First-principles data

crystal & case & functional & remark & segregation energy relative to a substitutional site in bulk Cu (negative = favorable segregation) [eV] \\
\hline
In solute at a Σ7 (111) twist boundary in fcc Cu & most open Cu substitutional site, solute coverage 1/1.16 nm⁻² & r2SCAN & this method missed its lab check & -0.27 \\